Simulation summary

kesterite Cu$_2$CdGeS$_4$ [I-4, no. 82]; hybrid DFT (HSE06); calculated band-gap energy: 1.62 eV; vs observed: Cu2CdGeS4 (orthorhombic, Pmn21): band gap = 2.05 eV
ScTeCl [Cccm, no. 66]; hybrid DFT (HSE06); calculated band-gap energy: 1.38 eV